C16H17NO4S2 [P-1] | r2SCAN+rVV10 | mean Bader basin volume (C) 8.7 Å³ | mean Bader basin volume (H) 6.1 Å³ | mean Bader basin volume (O) 14.8 Å³ | mean Bader basin volume (N) 11.2 Å³ | mean Bader basin volume (S) 28.1 Å³
monoclinic K2YNpSe4 [P2/m, No. 10], 237Np nuclear gamma resonance (NGR) spectrum | r2SCAN+rVV10 | isomer shift against NpAl2 (Np) 23 mm/s
tetragonal Sr5Mg4Ga [P4/mmm, No. 123] | r2SCAN | width of hyperbolic range 0.00 eV | mean interband ε2 from 800 to 2500 nm 20
monoclinic Cu2Br3Cl [C2/m, No. 12] | r2SCAN+rVV10 | nearest neighbours (Cu–Cl) 2.30 Å | nearest neighbours (Cu–Br) 2.41 Å
tetragonal Sc2ZrInN [P4/mmm, No. 123] | r2SCAN | elastic constant (C11) 230 GPa | elastic constant (C12) 63.1 GPa | elastic constant (C13) 68.9 GPa | elastic constant (C33) 267 GPa | elastic constant (C44) 81.9 GPa | elastic constant (C66) 93.7 GPa
triclinic Tl2Al2O(PO4)2 [P-1, No. 2] | HSE06 | calculated least direct gap 5.38 eV | calculated band gap with spin-orbit coupling 4.86 eV | calculated least direct gap with spin-orbit coupling 5.18 eV
tetragonal Y2Au3Ga4Al [P-4m2, No. 115] | r2SCAN | bulk modulus 107 GPa
K2Cu2MnBr6 [C2/m] | r2SCAN+U+rVV10 | nearest neighbours (Cu–Br) 2.35 Å | nearest neighbours (Mn–Br) 2.68 Å | nearest neighbours (K–Br) 3.23 Å